Calculated properties

BaN₄Np₂ (space group Fd3̄m) | r2SCAN | ⟨q_Bader⟩(Ba) 1.43 e | ⟨q_Bader⟩(Np) 2.22 e | ⟨q_Bader⟩(N) -1.47 e
AuInNb₆ (space group Pm3̄) | r2SCAN | real part of the relative permittivity at 633 nm -6.2 | imaginary part of the dielectric function at 633 nm 33